Simulation summary

Q: What does DFT (PBEsol) give for LuWRe [Imma]?
A: The logarithmic mean energy of the phonons that couple is 14.7 meV and the product of λ and the phonons' mean square energy is 66 meV².

Q: What does DFT (r2SCAN) give for LiPdH [P4/mmm]?
A: The logarithmic mean energy of the phonons that couple is 46.9 meV and the product of λ and the phonons' mean square energy in r2SCAN is 1971 meV².

Q: What does DFT (PBEsol) give for Heusler ScCu2Al?
A: The logarithmic mean energy of the phonons that couple is 14.8 meV and the product of λ and the phonons' mean square energy is 127 meV².

Q: What does DFT (PBEsol) give for LuRu2Ge2 [I4/mmm]?
A: The logarithmic mean energy of the phonons that couple is 13.1 meV and the product of λ and the phonons' mean square energy is 107 meV².